Calculated properties

| Compound | Space group | Case | Functional | Plasma frequency of the Drude term [eV] |
|---|---|---|---|---|
| Fe7Ga | P4/mmm | - | r²SCAN+rVV10, from the optical spectrum | 5.34 |
| Cu2Sn | P4/nmm | - | r²SCAN, from the optical spectrum | 8.09 |
| Ca4Au5Ge3 | Pm | - | r²SCAN, from the optical spectrum | 3.01 |
| PtGaGe | F-43m | - | r²SCAN, from the optical spectrum | 6.96 |
| YCo2Ga3 | Cmcm | wavelength: 633, thickness: 10 | r²SCAN, from the optical spectrum | 2.74 |
| ordered NbW0.5Mo0.5 | Fm-3m | - | r²SCAN, from the optical spectrum | 8.17 |
| Ti2NbBi | P4_2/mmc | wavelength: 633, thickness: 10 | PBEsol, from the optical spectrum | 3.53 |
| SrLaCuSi3 | Cmmm | - | r²SCAN, from the optical spectrum | 2.84 |
| Pt2In3 | P-3m1 | wavelength: 633, thickness: 10 | r²SCAN+rVV10, from the optical spectrum | 5.45 |
| CaAuP | P63/mmc | wavelength: 633, thickness: 10 | PBEsol, from the optical spectrum | 1.56 |
| Dy3Pd2In3 | P-62m | - | r²SCAN+rVV10, from the optical spectrum | 3.77 |
| CaCuIn2 | Cmcm | - | r²SCAN, from the optical spectrum | 4.55 |